DFT results

tetragonal Pd12Sn3Te (space group #123) by r²SCAN → closest Pd–Pd contact distance 2.81 Å, distance between the nearest palladium and tin atoms 2.82 Å, distance between the nearest palladium and tellurium atoms 2.84 Å
BaCa(SeO4)2 (space group R-3) by r²SCAN → distance between the nearest selenium and oxygen atoms 1.65 Å, distance between the nearest calcium and oxygen atoms 2.37 Å, distance between the nearest barium and oxygen atoms 2.99 Å
monoclinic Hg2GeI6 (space group #12) by r²SCAN+rVV10 → distance between the nearest mercury and iodine atoms 2.75 Å, distance between the nearest germanium and iodine atoms 2.97 Å
PbBiVO5 (space group C2/m) by r²SCAN → distance between the nearest vanadium and oxygen atoms 1.70 Å, distance between the nearest bismuth and oxygen atoms 2.18 Å, distance between the nearest lead and oxygen atoms 2.44 Å
Cs2TlTeSe (space group P21/m) by r²SCAN+rVV10 → distance between the nearest thallium and selenium atoms 2.69 Å, distance between the nearest thallium and tellurium atoms 3.10 Å, distance between the nearest cesium and selenium atoms 3.50 Å
KBiHgF6 (space group P-31c) by r²SCAN → distance between the nearest bismuth and fluorine atoms 2.27 Å, distance between the nearest mercury and fluorine atoms 2.32 Å, distance between the nearest potassium and fluorine atoms 2.67 Å
orthorhombic Sc2Ga3Al (space group #69) by r²SCAN → distance between the nearest gallium and aluminum atoms 2.49 Å, closest Ga–Ga contact distance 2.49 Å, distance between the nearest scandium and gallium atoms 2.97 Å, distance between the nearest scandium and aluminum atoms 2.98 Å
SrBe2As2 (space group P-3m1) by r²SCAN → distance between the nearest beryllium and arsenic atoms 2.33 Å, distance between the nearest strontium and arsenic atoms 3.08 Å
ScTeCl (space group Pmmn) by r²SCAN+rVV10 → distance between the nearest scandium and chlorine atoms 2.52 Å, distance between the nearest scandium and tellurium atoms 2.90 Å
triclinic CaPuO2(SeO3)2 (space group #2) by r²SCAN → distance between the nearest selenium and oxygen atoms 1.67 Å, distance between the nearest plutonium and oxygen atoms 1.75 Å, distance between the nearest calcium and oxygen atoms 2.33 Å
triclinic C15H14ClCuN3O6 (space group #2) by r²SCAN+rVV10 → distance between the nearest hydrogen and oxygen atoms 0.99 Å, distance between the nearest nitrogen and hydrogen atoms 1.04 Å, distance between the nearest hydrogen and carbon atoms 1.08 Å, distance between the nearest nitrogen and oxygen atoms 1.24 Å, distance between the nearest carbon and oxygen atoms 1.26 Å, distance between the nearest nitrogen and carbon atoms 1.29 Å
rhombohedral CsYIn2Br6 (space group #146) by r²SCAN+rVV10 → distance between the nearest yttrium and bromine atoms 2.78 Å, distance between the nearest indium and bromine atoms 3.14 Å, distance between the nearest cesium and bromine atoms 3.44 Å